Simulation summary

rutile germanium oxide (P42/mnm), migration of the tantalum interstitial, path: the lowest for long-range travel along one line, charge +3 by DD-r2SCAN (remark: a rival form or path lies close; not checked against measurements) -> volume of migration, defined as +∂Em/∂p -3.6 Å3, strain derivative of the migration barrier for biaxial strain in the (001) plane (tensile positive) 55 meV/%, min. dE_m/dε over orientations (uniaxial stress ∥ [100], tensile ε > 0) -50 meV/%, max. dE_m/dε over orientations (uniaxial stress ∥ [100], tensile ε > 0) 79 meV/%